| formula | case | method | nearest-neighbour Sn–Mo spacing (minimum) [angstrom] | QTAIM (Bader) atomic charge of the Sn solute [e] | extra boundary-normal displacement of the grains compared with the clean boundary (positive = expansion) [angstrom] |
|---|---|---|---|---|---|
| Sn solute at a symmetric Σ11 (113)/[1-10] tilt boundary in BCC Mo | on Mo sites, solute coverage 1.01 atoms/nm² | r²SCAN | 2.80 | -0.06 | 0.04 |